DFT results

r2SCAN+U+rVV10 gives GdAlTi15Ge15O48 (space group R3) an atomic volume of 13.4 Å^3/atom.
HSE06 gives Li3BiZn2O6 (space group C2/m) a computed Eg of 3.28 eV.